- monoclinic HfO2, point defect Li(i), 0 charge state, S = 1/2, symmetry close to C1: HSE06 (remark: this charge is never the stable one) integrated spin density summed over all Hf sites 0.63 electrons, integrated spin density summed over all Li sites 0.01 electrons, integrated spin density summed over all O sites 0.36 electrons